First-principles data

BeHgZnS3 (Imm2), +1.5% biaxial strain in the (100) plane by DFT (LDA) => calculated smallest direct gap 0.952 eV
Ti$_{4}$Ta$_{4}$Se$_{3}$S (I4mm) by r²SCAN+D3(BJ) => density 9.187 g/cm³, mean distance to the nearest neighbour 2.597 Å, lattice constant a 4.706 Å, lattice constant c 19.33 Å, mean distance from Se to its 5 nearest neighbours 2.610 Å, mean distance from S to its 5 nearest neighbours 2.506 Å
ZrTi$_{2}$TaN$_{4}$ (P2/m) by DFT-PBEsol => volume 10 Å³ per atom
KNaAg2C4N4 (P2/m) by GAM => highest zone-centre vibration of the computed cell 2193 cm⁻¹, energy of mixing from NaAgC2N2 and KAgC2N2 in the R-3m structure 3.636 meV/atom
In$_{3}$AlN$_{2}$P$_{2}$ (Amm2) by PET-OMAD-S (machine-learned potential) => volume 19 Å³ per atom
Pt$_{3}$Pd$_{5}$ (R-3m), cell parameters taken from Pt$_{3}$Ag$_{5}$ by DFT-PBEsol => resistivity from phonons at 300 K (in the basal plane) 13.97 μΩ cm, resistivity from phonons at 300 K (along c) 15.99 μΩ cm, electron-phonon coupling constant λ 0.449, electrons' mean free path at 300 K 4.472 nm
TaRh (P2/m) by DFT-PBEsol (remark: without LO-TO splitting) => highest zone-center phonon frequency 198 cm⁻¹
NbAu$_{4}$ (I4/m), uniaxial strain ∥ [001]: -0.8% by SCAN => calculated band gap 0.0 eV